Computed values

- Fr2RbK3H6 in Cm: DFT-PBEsol static dielectric constant 9.9
- CuBSSe in Cc: PBEsol+U static dielectric constant 9.1